First-principles data

ZrPdPt (Cmcm) was studied in DFT-r2SCAN, where its bulk modulus equals 184 GPa. CsBiBeCl6 (P3) was studied in r2SCAN+rVV10, where its hole mass (in the ab plane) equals 4.3 m_e and its hole mass (along c) equals 5.1 m_e. Within DFT-HSE06, γ-Fe2WO6 is found to have a theoretical band gap of 2.89 eV. Pd2PtZn5 (I4/mmm) was studied in DFT-r2SCAN, where its mean Bader basin volume (Pd) equals 16.3 Å³, its mean Bader basin volume (Pt) equals 20.9 Å³ and its mean Bader basin volume (Zn) equals 11.8 Å³. GaTeSe2 (P1) was studied in r2SCAN+rVV10 shifted to the HSE06 gap, where its refractive index at 589 nm (at 43° from b) equals 3.33, its refractive index at 589 nm (at 48° from b) equals 3.64 and its refractive index at 589 nm (at 24° from c) equals 4.12. Within DFT-r2SCAN, Ca2AuSn3 (Fmmm) is found to have an absorption of a small sphere in water (400 to 700 nm) of 14 μm²/μm³ and an absorption of a small sphere in water (700 to 1350 nm) of 6.1 μm²/μm³. cesium tetrachlorochromate(II) (Cmce) was studied in DFT-HSE06, where its sizes of the largest moments within atomic spheres (Cr) equals 3.47 μB. Within DFT-r2SCAN, Ag6ThF12 (R-3) is found to have a theoretical band gap with spin-orbit coupling of 0.00 eV. Mg3NiIn3Ge2 (P-62m) was studied in DFT-r2SCAN, where its states at the Fermi level equals 0.18 per eV per atom. Y2FeCuC (P4/mmm) was studied in DFT-r2SCAN, where its mean Bader basin volume (Y) equals 15.8 Å³, its mean Bader basin volume (Fe) equals 17.8 Å³, its mean Bader basin volume (Cu) equals 26.5 Å³ and its mean Bader basin volume (C) equals 14.2 Å³. V2Ni3Ru3 (Pmmm) was studied in DFT-r2SCAN, where its elastic constant (C11) equals 396 GPa, its elastic constant (C12) equals 178 GPa, its elastic constant (C13) equals 235 GPa, its elastic constant (C22) equals 405 GPa, its elastic constant (C23) equals 214 GPa and its elastic constant (C33) equals 353 GPa. tribromofluoromethane (Pnma) was studied in DFT-HSE06, where its theoretical least direct gap equals 4.64 eV and its theoretical band gap with spin-orbit coupling equals 4.61 eV. Y2Au3Zn4Ga (P-4m2) was studied in DFT-r2SCAN, where its mean Bader basin volume (Y) equals 16.3 Å³, its mean Bader basin volume (Au) equals 26.1 Å³, its mean Bader basin volume (Zn) equals 15.3 Å³ and its mean Bader basin volume (Ga) equals 17.3 Å³. Within DFT-r2SCAN, In2WO6 (P2/c) is found to have a nearest neighbours (W–O) of 1.80 Å and a nearest neighbours (In–O) of 2.09 Å. Within DFT-r2SCAN, full-Heusler Fe2TiGe (Fm-3m) is found to have an electron density of states mass of 9.2 m_e, an effective density of conduction states at 300 K of 7e+20 per cm³, a distance to the next conduction band of 0.00 eV, a hole mass of 0.50 m_e, a hole density of states mass of 0.96 m_e and an effective density of valence states at 300 K of 2.4e+19 per cm³. AcSnRuO6 (P-31c) was studied in DFT-r2SCAN, where its field gradient Vzz (Ac) equals -18.4 ×10²¹ V/m², its field gradient's asymmetry (Ac) equals 0.01, its field gradient Vzz (Sn) equals 4.05 ×10²¹ V/m², its field gradient's asymmetry (Sn) equals 0.06, its field gradient Vzz (Ru) equals 0.85 ×10²¹ V/m² and its field gradient's asymmetry (Ru) equals 0.30.